Simulation summary

Q: What does LDA give for tetragonal CsLiTeO4 (I-4, No. 82)?
A: The calculated band gap is 3.02 eV.

Task: estimate the LAK result for trigonal SiSn (P3m1, No. 156) (-2% biaxial strain in the (11-20) plane).
Answer: calculated band gap 0.00 eV